Q: What does rev-vdW-DF2//r2SCAN+rVV10 give for (cyclopentadienyl)tris(dimethylamido)zirconium adsorbed on a full inhibitor layer of butanethiol (bound by BuSH → C4H9S* + ½ H2; 6.1 per nm²), less one molecule per cell, on bare W(110) slab (1.48 nm² cell) (remark: not checked against measurements; the reference layer relaxed to a lower form)?
A: The E_ads of the molecule (negative = bound) is -0.55 eV.

Task: estimate the rev-vdW-DF2//r2SCAN+rVV10 result for the reaction O-H* + Zr(NMe2)4 → O-Zr(NMe2)3* + HNMe2 (Zr(NMe2)4 = tetrakis(dimethylamido)zirconium) on OH-terminated disordered RuO2 layer on Ru(0001) at 3.8 OH/nm², modelling native ruthenium oxide (1.57 nm² cell) (remark: not checked against measurements; its electronic state is in doubt; one patch of a glass that a learned potential made).
Answer: energy of the adsorbed products relative to the separated reactants -3.35 eV, energy of the separated products relative to the separated reactants -2.11 eV, reaction energy from the separated reactants to the separated products, with the surface annealed -2.18 eV and energy required to desorb the gaseous product 1.24 eV

Task: estimate the transition-state theory on r2SCAN+rVV10 result for HfCl4 adsorbed on a full inhibitor layer of 1,2-ethanedithiol (bound by ethanedithiol + OH* → C2H5S2* + H2O; 3.3 per nm²), less one molecule per cell, on a-HfO2 slab with 6.7 surface OH per nm² (1.19 nm² cell, gas at 10 Pa) (remark: not checked against measurements; one patch of a glass that a learned potential made; with estimated vibrations).
Answer: log10 of the fractional coverage of physisorbed or chemisorbed intact molecules in equilibrium with the gas at 250 °C, not counting reactions -1.1

Q: What does transition-state theory on r2SCAN+rVV10 give for HfCl4 adsorbed on a full inhibitor layer of aniline (bound by aniline → aniline*; 0.9 per nm²) on a-Al2O3 (F coverage: 7.2 nm⁻²) (1.11 nm² cell) (remark: not checked against measurements; one patch of a glass that a learned potential made; the slab has a lower form; with estimated vibrations)?
A: The Arrhenius activation energy of molecular desorption at 250 °C is 1.37 eV, the lg(A/s⁻¹) for desorption of the undissociated molecule, T = 250 °C is 18.1, the log10 of the first-order rate constant for molecular desorption in s⁻¹ at 150 °C is 1.7, the log10 of the first-order rate constant for molecular desorption in s⁻¹ at 250 °C is 4.9 and the log10 of the first-order rate constant for molecular desorption in s⁻¹ at 350 °C is 7.0.

Task: estimate the transition-state theory on r2SCAN+rVV10 (no better than guessing on published processes) result for the initial uptake of bis(2,4-dimethylpentadienyl)ruthenium with no inhibitor on Si(100)-(2×1) surface with two H per dimer (one on each atom) versus an amorphous SiO2 surface with 4.1 OH sites per nm² (precursor at 10 Pa) (remark: this method missed its lab check on sticking probabilities; first steps on ideal surfaces, not a film's selectivity; one patch of a glass that a learned potential made; the slab has a lower form; this approach missed its lab check on selectivity; uptake on H-terminated Si may be too low; uptake on SiO2 is rough).
Answer: log10 of the ratio of the uptake rate on H-terminated Si to that on SiO2 at 150 °C -4.1, log10 of the ratio of the uptake rate on H-terminated Si to that on SiO2 at 250 °C -4.1 and log10 of the ratio of the uptake rate on H-terminated Si to that on SiO2 at 350 °C -3.4

Task: estimate the transition-state theory on optB88-vdW//r2SCAN+rVV10 result for the reaction Ru(EtCp)2 → C14H17Ru* + H* (by C-H scission, on the surface's metal atoms; Ru(EtCp)2 = bis(ethylcyclopentadienyl)ruthenium) at a full inhibitor layer of butylsilane (bound by SiH3(nBu) → SiC4H11* + ½ H2; 5.6 per nm²) on TiN(100) (clean surface) (1.78 nm² cell, gas at 10 Pa) (remark: not checked against measurements; a structure isn't fully relaxed; from a constrained structure, not a true saddle; the final products' energy is unknown; the inhibitors move aside, over an unknown barrier; with estimated vibrations).
Answer: log10 of net reaction events per site per second at 150 °C, disregarding competing reactions -74.5, log10 of net reaction events per site per second at 250 °C, disregarding competing reactions -60.4 and log10 of net reaction events per site per second at 350 °C, disregarding competing reactions -50.9

Q: What does r2SCAN+rVV10 give for the reaction Ru(EtCp)(dmpd) → C14H19Ru* + H* (by C-H scission; Ru(EtCp)(dmpd) = (2,4-dimethylpentadienyl)(ethylcyclopentadienyl)ruthenium) at a full inhibitor layer of ethanol (bound by EtOH → C2H5O* + ½ H2; 5.7 per nm²), less one molecule per cell, on bare Ru(0001) (1.57 nm² cell) (remark: the inhibitors move aside, over an unknown barrier)?
A: The net Bader charge of the reacting Ru atom at the TS is 0.08 e, the net Bader charge of the reacting C atom at the TS is -0.15 e and the net Bader charge of the reacting H atom at the TS is -0.03 e.

Task: estimate the transition-state theory on r2SCAN+rVV10 result for (cyclopentadienyl)tris(dimethylamido)hafnium adsorbed on a full inhibitor layer of butanoic acid (bound by nPrCOOH → C4H7O2* + ½ H2; 6.1 per nm²) on bare Cu(111) (1.48 nm² cell, gas at 10 Pa) (remark: not checked against measurements; with estimated vibrations).
Answer: log10 of the fractional coverage of physisorbed or chemisorbed intact molecules in equilibrium with the gas at 250 °C, not counting reactions -10.8